Computed values

At the ωB97X-D3(BJ) level, the homogeneous gas-phase silylation step TiF₄ + SiH₂Cl₂ → Ti(SiHCl₂)F₃ + HF shows a ΔS‡(298 K, 1 bar) relative to separated reactants on the singlet surface of -143.2 J/(mol K) and a ΔE_ZPE (singlet TS minus separated reactants) of -3.7 kJ/mol.
At the RPBE//r²SCAN+rVV10 level, the reaction BuSH → C4H9* + S* + H* (in which further bonds part too; BuSH = butanethiol) on clean tungsten (110) surface (1.13 nm² supercell) (remark: not checked against measurements; other bonds change too) shows a ΔE, separated reactants → adsorbed products, annealed surface of -3.31 eV.
At the r²SCAN level, an O atom (neighbours Ga at 1.80 Å (which has 4 O), In at 2.05 Å (6 O), In at 2.16 Å (6 O); 2.2 Å from the defect) at an O vacancy (charge +2; the missing O was bonded to 1 In and 2 Ga; nearest metals Ga at 2.3 Å, In at 2.5 Å, Ga at 2.6 Å, In at 3.1 Å and In at 3.6 Å) in a-InGaZnO (In:Ga:Zn = 2:1:1) (remark: such values missed their lab check; a learned potential made the glass) shows a C_Q (e²qQ/h) of ¹⁷O of 4.41 MHz and an EFG asymmetry parameter η of 0.59.
According to LC-ωPBE-D3(BJ)/SMD//B3LYP-D4, the wet-etch reaction in which aqueous OH⁻ breaks the Ge-Ge bond of germanium modeled as a Ge(GeH₃)(OH)₂-GeH₃ cluster (plus 3 explicit H2O, etchant conc. 1 M, proceeding associatively) (remark: this method missed its lab check; ωB97M-V's barriers for Ge and SiGe are far above those from measured etch rates) has a Gibbs energy of activation at 25 °C taken as the largest increase from the reactants or any preceding minimum of 87.2 kJ/mol and a log10(k_Eyring/s⁻¹) per bond at 25 °C with 1 mol/L etchant of -2.5.
According to ωB97M-V//ωB97X-D3(BJ), the gas-phase ion-pair formation e⁻ + WOCl4(NHMe2) → WOCl3(NHMe2)⁺ + Cl⁻ + e⁻ (remark: not checked against measurements) has a reaction threshold energy from thermochemistry at 0 K of 6.38 eV.
According to PBEsol ΔSCF on HSE06 geometries, an O atom (bonded to 2 Si at 1.72 to 1.73 Å and 1 Al at 1.97 Å; 0.2 Å into the amorphous Al2O3 from the interface) in a stack of Al₂O₃ on (001) silicon (remark: atoms' shifts narrowly missed their lab check; one small model of the interface) has an O 1s core-level shift with respect to the mean binding energy in the a-Al₂O₃ interior of 0.63 eV, a ΔEB(O 1s, initial state) relative to the amorphous Al₂O₃ interior mean of 1.45 eV and a final-state (relaxation) component of the O 1s chemical shift referenced to the mean peak position inside the amorphous Al₂O₃ of -0.82 eV.
At the r²SCAN level, an O atom (bonded to 1 Ga and 3 Zn; 3.38 Å from the defect) at interstitial H (charge +1; as a hydroxyl; nearest metals Zn at 2.3 Å, Zn at 2.4 Å, Ga at 2.5 Å, Zn at 2.5 Å and Zn at 2.6 Å) in amorphous GaZnO_x (Ga/Zn = 1/2) (remark: not checked against measurements; a learned potential made the glass; without the cell's charged background, about 0.2 eV higher per unit of positive charge; with the core hole its sign may differ) shows an initial-state O 1s core-level shift (CLS) from the mean O binding energy in the defect-free film of 0.29 eV and a ΔEB(O 1s, initial state) with respect to the same site in the defect-free cell of 0.07 eV.
According to r²SCAN+rVV10, Si₀.₅Ge₀.₅(100)(2×1) with one H per dimer atom, after H-to-I exchange of 0.8 H/nm² (1.23 nm² surface cell) (remark: one random arrangement of the alloy) has a mean net atomic charge (Bader) before modification, surface Ge that gains 1 added I neighbors of 0.24 e, a post-modification mean Bader charge of surface Ge bound to 1 added I of 0.17 e, a mean length of the intact back bonds to Ge, Si before the modification (surface Ge bonded to 1 I of the added atoms) of 2.446 Å and a mean length of the intact back bonds to Ge, Si after the modification (surface Ge bonded to 1 I of the added atoms) of 2.450 Å.
At the r²SCAN level, a nearest-neighbor Ti_Mo–C_S pair in 2H-MoS₂ (2H structure with measured lattice constants, Cs-symmetric defect in charge state -1) shows a mean separation of the defect's carbon atom from 2 neighbouring molybdenum atoms of 2.006 Å and a net integrated spin magnetization of 1 Bohr magnetons.
At the rev-vdW-DF2 level, SiCH₃(ads) on Cu(111) (remark: this method missed its lab check) shows a formation energy E_f with respect to gaseous CH₄, SiH₄ and H₂ of 0.04 eV.
According to r²SCAN+rVV10, an unsupported 8-cation-layer ZrO₂ (100) slab cleaved from the centrosymmetric orthorhombic Pbcn phase (indices in the a, b, c = 5.0, 5.6, 5.2 Å setting, adsorbate-free) (remark: this method missed its lab check; the Pbcn crystal isn't quite a minimum; it may have no barrier to the lower form; only metastable) has a surface relaxation of the metal-layer spacing d_1,2 compared with the bulk crystal (first layer outermost, mean of both surfaces) of -12.2 %, a surface relaxation of the metal-layer spacing d_2,3 compared with the bulk crystal (first layer outermost, mean of both surfaces) of 4.0 %, a surface relaxation of the metal-layer spacing d_3,4 compared with the bulk crystal (first layer outermost, mean of both surfaces) of -5.5 % and a surface relaxation of the metal-layer spacing d_4,5 compared with the bulk crystal (first layer outermost, mean of both surfaces) of 3.2 %.
According to HSE, rock-salt YSe (r²SCAN geometry) (remark: the lattice has imaginary phonons at 295 K in one or more functionals) has a ballistic-limit conductance per cross-sectional area, current crossing the (001) plane of 0.637 ×10¹⁵ S/m², a ballistic-limit conductance per cross-sectional area, current crossing the (110) plane of 0.706 ×10¹⁵ S/m² and a ballistic-limit conductance per cross-sectional area, current crossing the (111) plane of 0.729 ×10¹⁵ S/m².
According to HSE, oxygen vacancy near the a-Al₂O₃/a-InGa₃Zn₂O₈ interface (within a-Al₂O₃, 1.9 Å beyond interface 2, first shell of 2 Al) (remark: one site in one model) has a net magnetic moment (spin only) in charge state 0 of 0.00 Bohr magnetons and a shortest Al-Al distance across the vacancy in charge state 0 of 5.02 Å.
At the RPBE level, cubic InIrLi₂ in F4̄3m (remark: not checked against measurements) shows a Fermi surface area (both spin channels included) of 25.3 Å⁻², a mean Fermi velocity vF of 8.10 ×10⁵ m/s and a g(EF), electronic density of states per atom at the Fermi level of 0.324 states/(eV atom).
According to HSE06 on r²SCAN geometries, a Ga atom (bonded to 4 O; 3.94 Å from the defect) at interstitial H (charge -1; as H on metal; nearest metals In at 1.7 Å, Zn at 2.7 Å, In at 2.7 Å, Zn at 3.9 Å and Ga at 3.9 Å) in low-density a-InGaZnO₄ model with ρ = 5.53 g·cm⁻³ (remark: such values missed their lab check; a learned potential made the glass; usually not the lowest form at this charge; includes a lasting rearrangement of the glass) has a ⁷¹Ga quadrupole coupling constant (C_Q) of 11.4 MHz.
According to rev-vdW-DF2, SiF(ads) on Rh(111) has an adsorbate net charge from Bader charge analysis of 0.81 e, an adsorption-induced work function change at a coverage of one adsorbate per 1.01 nm² of 0.18 eV and a highest harmonic wavenumber of the adsorbate of 886 cm^-1.